First-principles data

We ran DFT-r2SCAN on hexagonal Hf₃Ti₃BBi₂ [P6̄2m] and found that its magnetization M is 0.0 Bohr magnetons per atom.